First-principles data

Task: estimate the r²SCAN result for a neutral Co vacancy in FeCo2PtNi4 (space group Pmmm) (32-atom cell).
Answer: average nearest-neighbor outward relaxation at the defect site -0.013 angstrom and largest displacement of a host atom 0.068 angstrom